First-principles data

orthorhombic AgCuO<sub>2</sub> (space group Pmmm)
functional: GGA-PBEsol
density of electronic states g(E) within roughly 0.2 eV on either side of the Fermi level: 0.495 states/eV per atom
average band velocity magnitude at E<sub>F</sub>: 3.362 10⁵ m/s
intraband plasma frequency ω<sub>p</sub> (isotropic average): 3.592 eV
ρ × λ (directional average): 13.88 10⁻¹⁶ Ω m²

hexagonal WRu<sub>3</sub>Co<sub>2</sub> (space group P-6m2)
functional: DFT-LDA
density of electronic states g(E) within roughly 0.2 eV on either side of the Fermi level: 1.155 states/eV per atom
spin polarization near the Fermi level: 0.98 %
largest atomic spin magnetic moment: 1.035 Bohr magnetons